Simulation summary

monoclinic FeHg₂SeTe₂ [C2/m] / HSE06 hybrid DFT / largest spin moment on one atom: 2.951 μB
rhombohedral VMn₂GaO₆ [R3], biaxially strained by +0.8% in the (0001) plane / HSE06 hybrid DFT / largest spin moment on one atom: 4.256 μB
rhombohedral MgZnPbMnO₆ [R3] / HSE06 hybrid DFT / largest spin moment on one atom: 2.990 μB
orthorhombic OsF₂I₂ [Cmmm] / PBE0 (remark: doubtful: the result may have an error that comes from the set-up or the analysis) / largest spin moment on one atom: 1.155 μB
tetragonal Cs₂NaVClF₅ [I4mm], ↑↓↑↓ spin stacking of (001) planes / HSEsol / largest spin moment on one atom: 1.863 μB
monoclinic Sr₂FeCuO₄ [C2/m], at 4.5 gigapascals / r2SCAN meta-GGA / largest spin moment on one atom: 2.595 μB
orthorhombic CoGa₂O₆ [Pnnm], ferromagnetic / HSE06 hybrid DFT / largest spin moment on one atom: 0.790 μB
monoclinic Cu₂MnSiSSe₃ [Cm] / mBJ / largest spin moment on one atom: 4.217 μB / median energy of the optical transitions: 5.332 eV
rhombohedral NaTbSe₂ [R3̄m], biaxially strained by -3% in the (112̄0) plane / EV93 / largest spin moment on one atom: 5.743 μB
rhombohedral OsTlBr₆ [R3̄m] / optB88-vdW / largest spin moment on one atom: 1.615 μB
cubic AgMnF₃ [Pm3̄m] / HSE06 hybrid DFT / largest spin moment on one atom: 4.642 μB
monoclinic CoB₂O₄ [C2/c], ↑↑↓↓ spin order / r2SCAN meta-GGA / largest spin moment on one atom: 2.647 μB / energy relative to the parallel start: 204.3 meV per Co atom